Computed values

Crystal; Symmetry; Functional; Remark; Energy relative to the composition-weighted average of Cu4TiTe4 and Ag4TiTe4 in their I-42m forms [meV/atom]
Cu2Ag2TiTe4; C2; SCAN; doubtful: it includes the strain energy of another functional's geometry; 1.227
CuAg3TiTe4; I222; SCAN; doubtful: it includes the strain energy of another functional's geometry; -11.78